Simulation summary

- amorphous In-Ga-Zn oxide (In:Ga:Zn = 1:3:6), Zn atom (bonded to 4 O; 2.41 Å from the defect) at interstitial H (charge +1; as a hydroxyl; nearest metals Zn at 2.2 Å, Zn at 2.4 Å, Ga at 2.4 Å, In at 2.7 Å and Zn at 2.8 Å): LAK on r2SCAN geometries (remark: such values missed their lab check; a learned potential made the glass) ⁶⁷Zn quadrupole coupling C_Q (eQV_zz/h) -15.9 MHz
- amorphous GaZnO_x (Ga/Zn = 1/2), Zn atom (bonded to 4 O; 3.91 Å from the defect) at an O vacancy holding two H (charge +2; as one H on metal and a hydroxyl; the missing O was bonded to 1 Ga and 3 Zn; nearest metals Zn at 1.7 Å, Zn at 2.0 Å, Zn at 2.9 Å, Ga at 3.0 Å and Zn at 3.1 Å): LAK on r2SCAN geometries (remark: such values missed their lab check; a learned potential made the glass; includes a lasting rearrangement of the glass) ⁶⁷Zn quadrupole coupling C_Q (eQV_zz/h) 17.4 MHz
- amorphous InZnO_x (In/Zn = 1/3), Zn atom (bonded to 4 O; 2.76 Å from the defect) at an O vacancy holding one H (charge -1; as H on metal; the missing O was bonded to 2 In and 2 Zn; nearest metals Zn at 1.9 Å, In at 1.9 Å, Zn at 2.1 Å, In at 2.4 Å and Zn at 2.7 Å): r2SCAN meta-GGA (remark: such values missed their lab check; a learned potential made the glass; it may ionize in a larger cell; metals trap two of the electrons, and in HSE06 such forms are almost never as stable as charge +1) ⁶⁷Zn quadrupole coupling C_Q (eQV_zz/h) 7.2 MHz, quadrupolar asymmetry parameter η_Q 0.25
- amorphous InZnO_x (In/Zn = 1/5), Zn atom (bonded to 4 O at 1.95 to 1.99 Å), non-defective cell, melt-quench realization 3: LAK on r2SCAN geometries (remark: such values missed their lab check; a learned potential made the glass) ⁶⁷Zn quadrupole coupling C_Q (eQV_zz/h) 19.7 MHz